Simulation summary

AlEt3 adsorbed on Si(100)-(2×1), with one NH2 and one H on each dimer, and every NH2 on the same side of the row, molecular adsorption, coverage 0.85 nm⁻² / r2SCAN+rVV10 / minimum Al-N distance between adsorbate Al and surface N 2.05 Å / largest-magnitude change in Al-C bond length on adsorption (signed) 0.032 Å